Relaxed structures from a DFT study of interstitial Na at the perfect screw dislocation in Si (Fd-3m)

They can include metastable forms and reference structures, such as a clean host or a free molecule. Learned potentials proposed many of the starting structures, and made any amorphous part.

The defect in the dipole's cell (NaSi576, charge +1), relaxed in r2SCAN:
577
Lattice="20.3435 -18.8596 1.9249 19.8426 18.8596 -1.9245 0 0 15.3992" pbc="T T T"
Si 28.863 9.853 -0.913
Si 26.622 6.736 -0.678
Si 13.282 8.955 -0.7
Si 26.638 9.085 -0.699
Si 13.278 6.602 -0.63
Si 15.505 9.751 -0.558
Si 24.41 13.011 -0.568
Si 17.761 5.865 -0.461
Si 24.415 5.921 -0.497
Si 19.971 9.031 -0.493
Si 22.19 9.84 -0.524
Si 15.51 12.105 -0.537
Si 22.189 12.198 -0.488
Si 17.724 12.919 -0.462
Si 19.977 6.675 -0.441
Si 17.79 3.513 -0.319
Si 17.708 15.275 -0.349
Si 19.917 16.095 -0.316
Si 19.858 18.447 -0.084
Si 13.57 -0.454 0.046
Si 15.735 0.36 -0.03
Si 39.074 0.372 -0.035
Si 5.598 0.445 0.071
Si 34.563 3.433 0.053
Si 30.902 3.721 0.102
Si 28.806 0.535 0.331
Si 5.49 2.788 0.345
Si 24.645 -3.509 0.394
Si 13.502 -2.811 0.357
Si 26.867 -2.702 0.534
Si 11.316 -3.696 0.645
Si 7.721 3.509 0.599
Si 11.299 -6.013 0.727
Si 7.711 5.882 0.695
Si 29.139 -6.675 0.826
Si 9.925 6.649 1.043
Si 9.924 9.013 0.961
Si 29.963 9.204 1.024
Si 9.041 -6.655 1.059
Si 29.875 6.9 1.117
Si 31.355 -5.905 1.159
Si 31.337 -3.527 1.238
Si 12.159 9.756 1.177
Si 12.207 2.675 1.345
Si 14.409 5.837 1.341
Si 27.676 6.038 1.274
Si 25.532 9.861 1.271
Si 25.538 12.223 1.313
Si 33.562 -2.779 1.45
Si 6.764 -2.659 1.375
Si 27.55 3.713 1.396
Si 16.633 6.63 1.438
Si 23.307 6.706 1.436
Si 16.63 8.982 1.379
Si 23.309 9.063 1.389
Si 18.847 9.795 1.429
Si 14.373 12.918 1.352
Si 4.547 -3.486 1.491
Si 14.427 3.48 1.49
Si 21.093 5.896 1.495
Si 18.844 12.15 1.457
Si 21.06 12.96 1.457
Si 10.287 -0.547 1.598
Si 18.912 2.727 1.641
Si 25.429 2.786 1.609
Si 21.12 3.54 1.629
Si 21.037 15.314 1.58
Si 33.455 -0.411 1.68
Si 35.694 0.346 1.817
Si 23.326 -0.397 1.927
Si 2.202 0.413 1.883
Si 12.407 0.352 1.881
Si 18.99 0.378 1.906
Si 25.488 0.422 1.861
Si 16.782 -0.433 1.953
Si 6.681 -0.335 2.016
Si 19.19 -16.136 2.135
Si 35.562 2.691 2.071
Si 21.391 -15.311 2.179
Si 21.272 -3.551 2.207
Si 16.833 -2.784 2.183
Si 21.355 -12.956 2.318
Si 19.083 -6.709 2.334
Si 21.302 -5.904 2.344
Si 14.62 -3.582 2.288
Si 23.482 -2.737 2.255
Si 4.369 3.574 2.272
Si 16.882 -12.24 2.359
Si 23.57 -12.149 2.398
Si 16.87 -9.876 2.419
Si 23.565 -9.793 2.433
Si 19.093 -9.067 2.373
Si 14.632 -5.934 2.421
Si 14.659 -13.07 2.453
Si 25.787 -6.632 2.507
Si 10.153 -2.768 2.514
Si 25.784 -8.986 2.57
Si 12.412 -6.71 2.646
Si 28.033 -3.499 2.574
Si 8.82 2.869 2.644
Si 30.895 3.74 2.557
Si 12.395 -9.051 2.657
Si 28.024 -5.867 2.692
Si 8.714 0.564 2.924
Si 28.786 0.595 2.85
Si 31.079 6.033 2.887
Si 11.06 5.845 3.036
Si 28.846 9.922 3.003
Si 32.504 -6.751 3.081
Si 7.925 -5.85 3.057
Si 7.943 -3.485 3.157
Si 30.24 -2.768 3.191
Si 28.772 2.912 3.191
Si 11.066 3.48 3.178
Si 13.284 6.629 3.223
Si 26.603 6.756 3.245
Si 13.277 8.99 3.151
Si 26.631 9.11 3.196
Si 15.505 9.77 3.276
Si 22.187 9.834 3.326
Si 15.5 12.126 3.283
Si 24.406 13.001 3.275
Si 34.699 -3.575 3.373
Si 17.756 5.855 3.388
Si 24.397 5.938 3.379
Si 19.972 6.668 3.409
Si 19.969 9.024 3.355
Si 22.187 12.19 3.36
Si 17.718 12.932 3.379
Si 36.919 -2.788 3.498
Si 3.401 -2.722 3.47
Si 15.567 2.693 3.474
Si 17.783 3.502 3.531
Si 24.382 3.584 3.532
Si 17.699 15.289 3.486
Si 19.911 16.101 3.528
Si 22.196 2.76 3.601
Si 36.871 -0.432 3.705
Si 26.757 -0.337 3.736
Si 32.466 0.393 3.733
Si 3.25 -0.382 3.796
Si 15.609 0.353 3.829
Si 22.284 0.408 3.842
Si 39.079 0.379 3.781
Si 19.843 18.452 3.774
Si 13.383 -0.458 3.93
Si 20.097 -0.411 3.862
Si 5.413 0.436 3.885
Si 17.972 -15.354 4.041
Si 22.507 -16.098 4.077
Si 17.948 -3.574 4.123
Si 20.159 -2.762 4.103
Si 30.376 -0.547 4.113
Si 34.479 3.493 4.107
Si 20.226 -12.188 4.249
Si 24.632 -3.493 4.24
Si 13.491 -2.8 4.209
Si 32.238 2.73 4.204
Si 5.486 2.794 4.191
Si 18.005 -13.002 4.256
Si 24.689 -12.933 4.325
Si 20.216 -9.83 4.299
Si 22.439 -9.024 4.342
Si 15.753 -6.727 4.33
Si 22.434 -6.665 4.293
Si 17.971 -5.928 4.253
Si 13.514 -12.242 4.442
Si 15.753 -9.084 4.359
Si 24.657 -5.856 4.388
Si 26.852 -2.669 4.357
Si 26.911 -12.152 4.498
Si 13.534 -9.886 4.507
Si 26.909 -9.798 4.511
Si 11.257 -3.509 4.465
Si 7.667 3.685 4.483
Si 11.257 -5.879 4.575
Si 7.671 6.002 4.56
Si 29.145 -6.69 4.679
Si 29.138 -9.048 4.755
Si 9.928 9.019 4.81
Si 9.922 6.663 4.887
Si 29.963 6.752 4.852
Si 29.995 9.094 4.851
Si 9.028 -6.597 4.955
Si 31.397 -6.024 4.992
Si 31.407 -3.703 5.052
Si 27.763 5.917 5.109
Si 12.157 9.768 5.051
Si 25.509 9.892 5.136
Si 6.774 -2.693 5.201
Si 12.219 2.647 5.224
Si 27.742 3.543 5.229
Si 14.409 5.826 5.188
Si 16.629 8.985 5.217
Si 25.519 12.243 5.178
Si 14.388 12.889 5.2
Si 4.554 -3.503 5.33
Si 33.589 -2.8 5.304
Si 14.438 3.465 5.345
Si 16.632 6.629 5.285
Si 23.291 6.715 5.303
Si 23.297 9.071 5.251
Si 18.848 9.796 5.275
Si 18.846 12.153 5.297
Si 21.064 12.965 5.303
Si 8.695 0.531 5.443
Si 25.533 2.787 5.441
Si 21.081 5.901 5.354
Si 21.046 15.322 5.419
Si 18.894 2.728 5.502
Si 21.097 3.547 5.502
Si 33.657 -0.427 5.568
Si 6.576 -0.37 5.721
Si 18.968 0.377 5.737
Si 25.675 0.44 5.682
Si 35.831 0.357 5.687
Si 16.778 -0.439 5.759
Si 23.454 -0.381 5.772
Si 2.205 0.411 5.773
Si 19.127 -16.13 5.939
Si 12.304 0.323 5.876
Si 21.354 -15.319 5.999
Si 16.824 -2.788 6.025
Si 35.652 2.699 5.972
Si 14.614 -3.594 6.134
Si 21.285 -3.537 6.061
Si 23.501 -2.723 6.113
Si 4.362 3.571 6.11
Si 21.35 -12.965 6.161
Si 16.876 -12.216 6.204
Si 23.57 -12.16 6.245
Si 19.095 -9.055 6.224
Si 19.089 -6.699 6.186
Si 21.309 -5.893 6.195
Si 14.652 -13.018 6.311
Si 16.873 -9.858 6.268
Si 23.561 -9.804 6.28
Si 25.783 -6.66 6.349
Si 14.63 -5.948 6.261
Si 8.83 2.753 6.349
Si 25.788 -9.022 6.412
Si 12.406 -6.724 6.442
Si 28.006 -3.509 6.393
Si 31.109 3.482 6.4
Si 12.399 -9.081 6.461
Si 28.008 -5.876 6.532
Si 10.161 -2.876 6.513
Si 30.364 -0.585 6.632
Si 31.133 5.85 6.629
Si 10.268 -0.571 6.782
Si 28.872 9.849 6.824
Si 7.9 -5.827 6.942
Si 30.257 -2.894 6.9
Si 11.041 5.841 6.878
Si 32.503 -6.738 6.975
Si 11.034 3.475 6.999
Si 26.629 6.74 7.03
Si 13.282 8.957 6.994
Si 26.641 9.089 7.013
Si 7.909 -3.471 7.053
Si 28.914 2.77 7.122
Si 13.277 6.603 7.066
Si 15.506 9.749 7.123
Si 15.514 12.099 7.129
Si 24.402 13.017 7.142
Si 34.726 -3.621 7.207
Si 17.758 5.869 7.243
Si 24.421 5.927 7.214
Si 19.966 9.034 7.211
Si 22.185 9.845 7.186
Si 22.183 12.203 7.218
Si 17.726 12.917 7.227
Si 3.419 -2.722 7.31
Si 15.578 2.701 7.338
Si 19.973 6.678 7.269
Si 17.717 15.271 7.331
Si 36.931 -2.8 7.353
Si 22.234 2.76 7.438
Si 17.787 3.516 7.395
Si 24.444 3.572 7.366
Si 19.925 16.093 7.373
Si 32.418 0.304 7.475
Si 36.9 -0.449 7.59
Si 39.085 0.376 7.648
Si 19.875 18.444 7.598
Si 13.571 -0.455 7.749
Si 3.382 -0.378 7.651
Si 20.08 -0.41 7.691
Si 26.667 -0.377 7.717
Si 15.736 0.359 7.673
Si 22.287 0.407 7.65
Si 5.605 0.44 7.766
Si 22.494 -16.095 7.906
Si 18.027 -15.342 7.908
Si 20.153 -2.76 7.95
Si 17.941 -3.569 7.971
Si 28.79 0.533 7.978
Si 5.496 2.784 8.03
Si 34.542 3.465 7.984
Si 18.008 -12.991 8.097
Si 20.227 -12.183 8.093
Si 20.218 -9.828 8.145
Si 22.434 -6.668 8.142
Si 17.964 -5.925 8.102
Si 24.642 -3.512 8.091
Si 13.504 -2.813 8.06
Si 24.689 -12.934 8.18
Si 15.748 -9.085 8.211
Si 22.44 -9.024 8.189
Si 15.744 -6.727 8.182
Si 24.658 -5.87 8.234
Si 26.865 -2.705 8.228
Si 32.335 2.617 8.166
Si 13.519 -12.231 8.291
Si 11.318 -3.699 8.349
Si 7.724 3.507 8.291
Si 26.904 -12.134 8.394
Si 13.52 -9.866 8.357
Si 26.904 -9.785 8.387
Si 11.303 -6.018 8.432
Si 7.71 5.88 8.392
Si 29.141 -6.684 8.522
Si 29.141 -9.046 8.606
Si 29.999 6.653 8.622
Si 9.924 6.645 8.742
Si 9.922 9.007 8.659
Si 30.024 9.023 8.68
Si 9.046 -6.657 8.788
Si 31.359 -5.924 8.856
Si 31.36 -3.552 8.934
Si 27.75 5.997 8.933
Si 12.158 9.746 8.876
Si 12.201 2.675 9.046
Si 27.794 3.679 9.031
Si 14.405 5.839 9.041
Si 25.536 9.857 8.979
Si 25.538 12.221 9.019
Si 14.397 12.85 9.043
Si 33.616 -2.888 9.136
Si 6.759 -2.654 9.089
Si 16.626 6.638 9.139
Si 23.317 6.705 9.146
Si 16.622 8.992 9.077
Si 23.311 9.063 9.096
Si 18.84 9.799 9.13
Si 4.541 -3.48 9.197
Si 14.42 3.482 9.192
Si 21.1 5.896 9.202
Si 18.836 12.153 9.156
Si 21.051 12.965 9.16
Si 33.562 -0.562 9.342
Si 10.284 -0.544 9.302
Si 25.596 2.787 9.283
Si 21.133 3.54 9.349
Si 21.03 15.318 9.282
Si 18.919 2.728 9.353
Si 35.756 0.328 9.52
Si 23.342 -0.388 9.629
Si 2.215 0.412 9.573
Si 12.405 0.353 9.582
Si 18.99 0.378 9.611
Si 25.511 0.425 9.561
Si 16.782 -0.436 9.656
Si 6.677 -0.331 9.725
Si 19.197 -16.129 9.78
Si 21.397 -15.307 9.845
Si 35.778 2.685 9.781
Si 21.278 -3.545 9.906
Si 16.831 -2.789 9.884
Si 21.35 -12.954 10.009
Si 19.086 -6.705 10.033
Si 21.305 -5.899 10.043
Si 14.618 -3.593 9.99
Si 23.49 -2.731 9.953
Si 4.381 3.575 9.954
Si 16.881 -12.225 10.054
Si 23.566 -12.15 10.092
Si 16.872 -9.867 10.116
Si 23.562 -9.794 10.129
Si 19.094 -9.061 10.072
Si 14.63 -5.948 10.12
Si 14.659 -13.035 10.154
Si 25.786 -6.637 10.204
Si 10.15 -2.767 10.213
Si 12.412 -9.094 10.337
Si 25.782 -8.991 10.268
Si 12.415 -6.743 10.341
Si 28.036 -3.515 10.265
Si 8.813 2.87 10.344
Si 31.242 3.372 10.347
Si 28.023 -5.88 10.387
Si 28.815 0.546 10.499
Si 31.145 5.809 10.463
Si 8.711 0.566 10.628
Si 11.056 5.845 10.737
Si 28.895 9.806 10.663
Si 32.507 -6.766 10.783
Si 7.929 -5.857 10.773
Si 7.943 -3.487 10.868
Si 30.252 -2.812 10.883
Si 28.967 2.837 10.873
Si 11.059 3.48 10.878
Si 13.28 6.628 10.925
Si 26.661 6.714 10.918
Si 13.274 8.988 10.855
Si 26.656 9.071 10.882
Si 15.503 9.763 10.988
Si 22.183 9.837 11.026
Si 15.501 12.115 11.006
Si 24.401 13.003 10.975
Si 34.753 -3.674 11.053
Si 17.751 5.86 11.087
Si 24.441 5.921 11.067
Si 19.969 6.671 11.108
Si 19.964 9.027 11.055
Si 22.182 12.194 11.061
Si 17.718 12.924 11.088
Si 36.947 -2.821 11.194
Si 3.393 -2.717 11.174
Si 15.559 2.692 11.172
Si 17.773 3.505 11.229
Si 24.493 3.566 11.212
Si 17.701 15.278 11.201
Si 19.91 16.098 11.239
Si 22.269 2.759 11.292
Si 36.927 -0.468 11.396
Si 26.784 -0.353 11.427
Si 32.603 0.073 11.388
Si 3.245 -0.377 11.499
Si 15.604 0.351 11.529
Si 22.301 0.409 11.544
Si 39.123 0.365 11.475
Si 19.847 18.447 11.49
Si 13.379 -0.462 11.629
Si 20.108 -0.408 11.563
Si 5.407 0.442 11.589
Si 22.526 -16.097 11.746
Si 18.12 -15.347 11.74
Si 17.951 -3.574 11.823
Si 20.164 -2.76 11.803
Si 30.401 -0.591 11.772
Si 34.746 3.458 11.766
Si 18.02 -12.996 11.946
Si 20.237 -12.179 11.95
Si 24.638 -3.495 11.937
Si 13.488 -2.806 11.907
Si 5.476 2.798 11.892
Si 24.689 -12.933 12.019
Si 20.221 -9.823 11.998
Si 22.444 -9.02 12.041
Si 15.753 -6.732 12.032
Si 22.437 -6.662 11.991
Si 17.972 -5.929 11.953
Si 26.86 -2.681 12.05
Si 32.705 2.312 11.961
Si 13.537 -12.253 12.145
Si 15.755 -9.091 12.062
Si 24.66 -5.857 12.086
Si 26.91 -12.155 12.195
Si 13.536 -9.895 12.213
Si 26.906 -9.802 12.209
Si 11.254 -3.523 12.159
Si 7.659 3.685 12.185
Si 11.261 -5.897 12.262
Si 7.668 6.002 12.26
Si 29.14 -6.702 12.378
Si 29.135 -9.057 12.455
Si 9.925 9.018 12.513
Si 30.028 9.004 12.545
Si 9.053 -6.677 12.633
Si 30.003 6.624 12.581
Si 9.92 6.661 12.589
Si 31.393 -6.049 12.696
Si 31.409 -3.735 12.758
Na 32.068 4.643 12.763
Si 27.782 5.879 12.815
Si 12.155 9.764 12.758
Si 25.52 9.876 12.814
Si 6.768 -2.685 12.9
Si 12.212 2.646 12.923
Si 27.894 3.512 12.941
Si 14.406 5.825 12.889
Si 16.626 8.987 12.93
Si 23.304 9.063 12.937
Si 25.526 12.23 12.864
Si 14.388 12.872 12.937
Si 4.549 -3.5 13.032
Si 33.649 -2.983 12.991
Si 14.431 3.464 13.044
Si 21.09 5.898 13.041
Si 16.629 6.63 12.989
Si 23.305 6.706 12.982
Si 18.846 9.796 12.978
Si 18.844 12.152 13.006
Si 21.062 12.966 13.007
Si 8.691 0.534 13.146
Si 25.637 2.775 13.143
Si 21.043 15.322 13.129
Si 33.776 -0.678 13.235
Si 18.901 2.727 13.184
Si 21.11 3.544 13.171
Si 6.57 -0.363 13.425
Si 35.881 0.31 13.366
Si 18.968 0.377 13.431
Si 25.711 0.428 13.383
Si 16.778 -0.44 13.456
Si 23.476 -0.378 13.471
Si 2.206 0.411 13.483
Si 19.248 -16.141 13.626
Si 12.3 0.322 13.574
Si 35.878 2.676 13.627
Si 21.434 -15.316 13.693
Si 16.823 -2.79 13.723
Si 14.612 -3.596 13.832
Si 21.292 -3.534 13.76
Si 23.511 -2.721 13.811
Si 4.366 3.574 13.824
Si 21.364 -12.963 13.86
Si 16.918 -12.211 13.919
Si 23.578 -12.156 13.944
Si 19.103 -9.052 13.927
Si 19.093 -6.696 13.887
Si 21.314 -5.89 13.895
Si 14.7 -13.01 14.023
Si 16.879 -9.852 13.974
Si 23.565 -9.801 13.98
Si 25.782 -6.661 14.049
Si 14.628 -5.951 13.96
Si 25.791 -9.022 14.113
Si 12.401 -6.724 14.139
Si 28 -3.515 14.091
Si 8.823 2.755 14.053
Si 12.4 -9.081 14.154
Si 28.005 -5.88 14.232
Si 10.161 -2.88 14.204
Si 30.338 -0.588 14.289
Si 10.266 -0.575 14.478
Si 32.585 2.43 14.515
Si 7.909 -5.848 14.604
Si 30.245 -2.893 14.59
Si 11.04 5.841 14.579
Si 32.5 -6.743 14.687
Si 7.912 -3.486 14.732
Si 11.03 3.475 14.7
Si 31.045 6.033 14.683
Si 34.723 -3.643 14.97
Si 3.415 -2.72 15.015
Si 32.473 0.153 14.983
Si 15.58 2.7 15.03
Si 28.79 2.814 15.038
Si 24.43 3.565 15.024
Si 36.926 -2.811 15.07
Si 22.223 2.757 15.109
Si 36.888 -0.459 15.311
Si 22.288 0.405 15.341
Si 3.377 -0.377 15.361
Si 20.081 -0.41 15.385
Si 26.684 -0.371 15.432
Si 22.502 -16.096 15.632
Si 18.189 -15.347 15.589
Si 20.155 -2.759 15.647
Si 17.943 -3.566 15.669
Si 18.04 -13.001 15.81
Si 20.248 -12.179 15.797
Si 20.227 -9.825 15.848
Si 22.437 -6.666 15.843
Si 17.968 -5.921 15.802
Si 24.691 -12.931 15.883
Si 15.758 -9.071 15.918
Si 22.447 -9.021 15.89
Si 15.748 -6.716 15.883
Si 24.66 -5.867 15.934
Si 13.513 -12.15 16.078
Si 26.905 -12.131 16.096
Si 13.516 -9.803 16.071
Si 26.906 -9.781 16.088
Si 29.142 -9.039 16.308
